Simulation summary

Formula  Symmetry  Functional  Formation energy [eV/atom]
Ca2MgTeO6  P-1  HSE06  -2.32